Calculated properties

According to RPBE//r2SCAN+rVV10, the reaction YCl3* + CO(g) → YCl3(CO)* at a top Y atom (originally bonded to 5 O) on clean Y2O3(111) slab with the bixbyite structure (1.94 nm^2 surface supercell) (remark: not checked against measurements; a state may be metastable) has a reaction energy of the ligand's uptake of 0.23 eV.
At the r2SCAN+rVV10 level, the band of the Ga-O stretch of OH bonded to Ga (the lower in wavenumber of 2 such; one mode per cell) at the reacting site before the step O-ZrCl3* + H2O → O-ZrCl2(OH)* + HCl (earlier: ZrCl4 binds at O-H and loses Cl as HCl) on InGaZnO4 (amorphous, surface OH: 6.9 nm⁻²) (supercell cross-section 1.2 nm²) (remark: one small patch, and a learned potential made the glass; other bonds also changed, which the equation doesn't show) shows a mean length of the stretching bonds of 1.815 Å and a Cartesian force constant between the bond's two atoms (along the bond) of 17.2 eV/Å².
At the HSE06 on r2SCAN geometries (VASP) level, Ga substituting for B at the (111) coherent twin boundary in boron phosphide (BP) (F-43m) (rotational twin, 0 charge state, energy at its bulk site set to zero) (remark: not checked against measurements) shows a site energy (1.0 Å from the fault's middle towards the anion face, in hexagonal stacking) of -0.117 eV and a site energy (1.6 Å from the fault's middle towards the cation face, in cubic stacking) of -0.070 eV.
According to harmonic transition-state theory on r2SCAN+rVV10//rev-vdW-DF2, the reaction Mo(PhMe)2* → Mo(cyclo[C(CH2)CHCHCHCHCH])(PhMe)* + H* on Mo(110) (remark: the same calculation in rev-vdW-DF2 missed its lab check on barriers; an adsorbate's ring lies on the surface, and has nearly left its metal) has a log10 of the backward rate constant in s⁻¹ (300 °C, per site at unit coverages) of -24.7.
At the r2SCAN level, an In atom (neighbours O at 2.09, 2.11, 2.17 and 2.21 Å; H at 1.86 Å; nearest metal Ga at 3.40 Å; 1.86 Å from the defect) at an O vacancy with one H 2.6 Å away (charge 0; as H on metal; the missing O was bonded to 2 In and 1 Ga; the metals nearest to the vacant site are Ga at 1.9 Å, In at 2.3 Å, In at 2.3 Å, Ga at 3.0 Å and In at 3.4 Å) in amorphous In-Ga oxide (In:Ga = 3:1) (remark: a learned potential made the glass; this form is never the stable one in HSE06) shows a net s spin on the atom (in its PAW sphere) of -0.004 electrons, a net p spin on the atom (in its PAW sphere) of 0.001 electrons and a net d spin on the atom (in its PAW sphere) of 0.005 electrons.
At the r2SCAN on HSE06 geometries level, a Ge dopant on a Zr site paired with a Ta dopant on a Zr site in baddeleyite (zirconia) (charge 0, spin 1/2, about C1 symmetry, nucleus: O with 1 Ge at 1.84 Å and 2 Zr at 2.07 to 2.17 Å, 1.84 Å from the atom with the most spin) (remark: this charge is never the stable one) shows a quadrupole coupling eQVzz/h of ¹⁷O of -3.75 MHz and a net spin on the atom (in its Voronoi cell) of 0.080 electrons.
According to G0W0@ωB97X-D3(BJ)//ωB97X-D3(BJ), gaseous GeH3(CF3) (name: (trifluoromethyl)germane) has a binding energy of occupied level 1 (counted from the highest, with levels of like energy grouped) of 12.2 eV, a binding energy of occupied level 2 (counted from the highest, with levels of like energy grouped) of 13.2 eV, a binding energy of occupied level 3 (counted from the highest, with levels of like energy grouped) of 15.1 eV, a binding energy of occupied level 4 (counted from the highest, with levels of like energy grouped) of 15.7 eV, a binding energy of occupied level 5 (counted from the highest, with levels of like energy grouped) of 16.7 eV and a binding energy of occupied level 6 (counted from the highest, with levels of like energy grouped) of 18.0 eV.
At the DLPNO-CCSD(T)/CBS//B3LYP-D4 plus ωB97M-V/SMD solvation level, the aqueous etching reaction in which HF acts with HCl to split the Si–N bond of Si(OH)F2-NHSiH3 (a model cluster for Si3N4) (extra explicit H2O: 3, etchant: 1 mol/L, preassociated, mechanism: associative) (remark: this method missed its lab check; ωB97M-V's Si-N barriers are far below those from measured etch rates) shows a Gibbs energy barrier at 25 °C (largest rise from the reactants or any minimum reached first) of 40.3 kJ/mol and a log10 of the Eyring rate per bond in s⁻¹ (25 °C, 1 mol/L of preassociated etchant) of 5.7.
According to harmonic transition-state theory on rev-vdW-DF2, the reaction Zr(C2H5)Cp2Cl* + H* → ZrCp2Cl* + C2H6* on Al-terminated D023-ZrAl3(110) (remark: this method missed its lab check on barriers) has a log10 of the backward rate constant in s⁻¹ (300 °C, per site at unit coverages) of -2.5.
According to r2SCAN with semicore states, an O atom (bonded to 4 Zn at 1.93 to 2.10 Å) in gallium zinc oxide (amorphous, 1 Ga per 5 Zn) (quenched, defect-free, sample ID 3) (remark: such values missed their lab check; a learned potential made the glass) has a quadrupole coupling C_Q of ¹⁷O of -2.28 MHz.
According to r2SCAN, S on As's site at the As core of the 30° Shockley partial in AlAs (F-43m) (Burgers vector 1/6⟨112⟩, line along ⟨110⟩, glide plane (111), core structure: glide set, with its core atoms paired along the line, one defect per 16.1 Å of line) has a distance from S to its nearest atom (at the core, charge -1) of 2.31 Å, a Löwdin charge of S (at the core, charge -1) of -0.35 e, a distance of its best site from the core's centre (charge -1) of 0.9 Å and an excess Voronoi volume of its best site in the clean core (charge -1) of 5.5 %.
According to TASK, H_i near the a-SiO2/1L-MoS2 interface (monolayer MoS2, 0.4 Å from interface 2, O CN = 1 at q = +1, S CN = 1 at q = -1) (remark: one site in one model; includes a wider rearrangement of the stack; the same calculation in HSE06 missed its lab check) has a transition level above valence band of monolayer MoS2 (+1/-1) of 1.72 eV.
According to r2SCAN+rVV10, a short-circuited capacitor of tetragonal P4mm PbZr0.5Ti0.5O3(001) with O-terminated IrO2(101) electrodes (11 cation planes thick, ending in PbO, ordered alloy, rutile IrO2 strained to fit the film, single domain) (remark: not checked against measurements; the electrode is strained by up to 5.9%; an interface reacted) has an out-of-plane zero-field polarization of the structure in the film's middle of 80.1 μC/cm², an electric displacement field in the film's middle of 78.9 μC/cm² and an out-of-plane strain in the film's middle (relative to the bulk at the same in-plane lattice) of -0.5 %.
At the r2SCAN on r2SCAN+rVV10 geometries level, a C atom (in C2H3O2; bonded to 3 H and C) of reacted acetic acid (split into C2H3O2 (on Hf) and H (on O)) on clean amorphous HfO2 surface (surface coverage 0.84 nm⁻²) (remark: one small patch, and a learned potential made the glass; other products may be lower) shows a Bader charge of C (ground state) of 0.06 e, a Bader charge of C (with the core hole, counting its charge) of -1.10 e and an adsorbate's gain of Bader electrons with the core hole (which overstates the charge transfer) of 0.12.
At the HSE06 level, a Bi dopant on a Ti site in anatase titanium dioxide (I41/amd) (total magnetization (μB): 0 for q = +1, 1 for q = 0) (remark: one charge is never the lowest (negative U)) shows a mass-weighted displacement ΔQ between the charge states (+1/0) of 1.47 amu^½ Å and a largest displacement of an atom between the charge states (+1/0) of 0.12 Å.
According to DD-r2SCAN, Ca on Ga's site next to Mn on Ga's site in wurtzite GaN (P63mc) (in its lowest form at each charge) (remark: not checked against measurements) has a lowest principal value of the elastic dipole (positive if it expands the crystal) (charge 0) of 7.6 eV, a middle principal value of the elastic dipole (positive if it expands the crystal) (charge 0) of 13.7 eV and a highest principal value of the elastic dipole (positive if it expands the crystal) (charge 0) of 17.9 eV.
At the LAK ΔSCF on r2SCAN geometries level, a Zn atom (neighbours O at 2.01, 2.01, 2.04, 2.11 and 2.16 Å; nearest metal Zn at 2.92 Å; 2.62 Å from the defect) at interstitial H (charge +1; as a hydroxyl; nearest metals Zn at 2.3 Å, Zn at 2.5 Å, Zn at 2.5 Å, Zn at 2.6 Å and Ga at 2.8 Å) in amorphous In-Ga-Zn oxide (In:Ga:Zn = 2:1:3) (remark: not checked against measurements; a learned potential made the glass; without the cell's charged background, about 0.2 eV higher per unit of positive charge) shows a core-level Zn 2p binding-energy shift (relative to its element's mean in the defect-free film) of -0.01 eV.
According to r2SCAN, a N3≡Ga• dangling bond near the SiO2/Al0.25Ga0.75N polar-face interfaces (0.6 Å into the Al0.25Ga0.75N from interface 1, the metal face, (0001), of Al0.25Ga0.75N against SiO2, total charge 0, reaction: among the atoms of Ga• + H2O, a step that breaks Ga-O and O-H and forms Al-O, Ga-H, Ga-O and Ga-O) (remark: one path at one site in one model; may include a change elsewhere in the stack; the products have a lower arrangement; not checked against measurements) has an energy of the final state relative to the neutral dangling bond alone and H2O in the gas of 0.04 eV.
According to r2SCAN, interstitial H next to interstitial H in zinc-blende ZnSe (F-43m) (charge 0, atom: Se with 4 Zn at 2.44 to 2.49 Å, 2.9 Å from the defect) has a Bader charge of Se (ground state) of -0.79 e and a change in the Bader charge of Se (from the perfect crystal) of 0.01 e.
According to r2SCAN+rVV10, an F atom (bonded to 3 In of the surface) of reacted F2 (split into 2 × F (on In)) on clean In2O3(111) (bixbyite, space group Ia-3) (surface coverage 0.56 nm⁻²) (remark: other products may be lower) has a shortest bond length F-In (to the surface) of 2.20 Å, a longest bond length F-In (to the surface) of 2.26 Å and a height above the adsorbate-free surface's top heavy atom of -0.6 Å.
According to optB88-vdW on rev-vdW-DF2 geometries, an ordered monolayer of the carboxylic acid C12H22O2 (R-COOH → RCOO* + ½ H2, R = undec-10-enyl) on adsorbate-free W(110) surface (4.72 molecules/nm², 1 per cell) (remark: this kind of calculation missed its lab check; such changes were mostly too negative; noisy by about 0.05 eV; a carboxylate has bent over, and binds through its carbon too) has a change in work function on coating of -0.73 eV.
According to rev-vdW-DF2//r2SCAN+rVV10, the removal of one surface atom as SiH4(g) on (11-20) face of 4H-SiC, initially bare, after uptake of 18.6 H per square nanometre (1.07 nm^2 surface supercell) (remark: not checked against measurements; a rebuilt layer, which a real surface needn't reach; an upper bound) has a removal energy (at the easiest site found, with any ligands taken from the surface) of 3.12 eV.
According to r2SCAN molecular dynamics, the recoil ejection of S from the surface of initially clean Cu(111) with 6.1 S atoms added per nm² (T = 0 K, cell area A = 0.66 nm², outward recoil ⊥ surface, outermost S bound to 3 substrate Cu atoms) (remark: this method missed its lab check on differences between elements' cohesive energies) has a threshold recoil energy of 4.64 eV and a ratio of the threshold recoil energy to the frozen-atom removal energy of 1.08.
According to binary-encounter-Bethe (BEB) theory on Hartree-Fock orbitals with an ωB97M-V threshold, gaseous PPhCl2 (name: dichloro(phenyl)phosphine) (remark: not checked against measurements) has a total electron-impact ionization cross section at 10 eV of 0.181 Å² and a total electron-impact ionization cross section at 12 eV of 1.18 Å².